First-principles data

According to r2SCAN, TaMoMn2 (Fm-3m) has a V/N of 13.6 Å³ per atom.
At the r2SCAN level, RuCu3Si3 (C2/m, #12) shows a V/N of 12.7 Å³ per atom.
At the r2SCAN level, CaSn(CO3)2 (Pbca, #61) shows a V/N of 12.8 Å³ per atom.
According to r2SCAN, BaBiSbSe2 (P21/m, #11) has a V/N of 35.5 Å³ per atom.